r²SCAN+rVV10 gives the band of the rock of CH3 bonded to N (mixed with the antisymmetric Hf-N stretch of N bonded to two C and Hf; the 4th highest in wavenumber of 4 such; 3 modes per cell) at the reacting site after the step C-H* + Hf(NMe2)4 → C-Hf(NMe2)3* + HNMe2 on H/diamond(111) (one H on each outermost C) (supercell cross-section 0.9 nm²) (remark: the product may have lower forms) a ν̃_harm of the band's lowest-wavenumber component of 536 cm⁻¹ and a harmonic frequency ω of the band's highest-frequency mode of 541 cm⁻¹.

r²SCAN+rVV10 gives the band of the rock of CH3 bonded to Si (mixed with the antisymmetric Si-C stretch of CH3 bonded to Si; the 2nd highest in wavenumber of 3 such; 2 modes per cell) at the reacting site before the step O-SiMe3* + [AlMe2(OiPr)]2 → O-Al2Me3(OiPr)2* + SiMe4 (earlier: SiMe3(NMe2) binds at O-H and loses NMe2 as HNMe2) on α-cristobalite SiO2(101) with 4.9 single silanols per nm² (1.6 nm² cell) (remark: such values missed their lab check in r2SCAN+rVV10) a ν̃_harm of the band's lowest-wavenumber component of 758 cm⁻¹ and a harmonic frequency ω of the band's highest-frequency mode of 768 cm⁻¹.

r²SCAN+rVV10 gives the band of the symmetric C-H stretch of CH3 bonded to Si (3 modes per cell) at the reacting site after the step O-H* + SiMe3(NMe2) → O-SiMe3* + HNMe2 on a-InGaZnO<sub>4</sub> (6.9 OH/nm²) (supercell cross-section 1.2 nm²) (remark: such values missed their lab check in r2SCAN+rVV10; one small patch, and a learned potential made the glass; the product may have lower forms) a ν̃_harm of the band's lowest-wavenumber component of 2985 cm⁻¹, a harmonic frequency ω of the band's highest-frequency mode of 3009 cm⁻¹, a harmonic vibrational wavenumber for light polarised along the surface normal of 3005 cm⁻¹ and an infrared absorption wavenumber (harmonic approx., in-plane field) of 2989 cm⁻¹.

r²SCAN+rVV10 gives the band of the symmetric C-H stretch of CH3 bonded to N (3 modes per cell) at the reacting site after the step Ta(NMe2)5 → Ta(NMe2)4* + NMe2* on bare (0001)-oriented Ru (supercell cross-section 1.0 nm²) (remark: such values missed their lab check in r2SCAN+rVV10; the product may have lower forms) a ν̃_harm of the band's lowest-wavenumber component of 2896 cm⁻¹ and a harmonic frequency ω of the band's highest-frequency mode of 2913 cm⁻¹.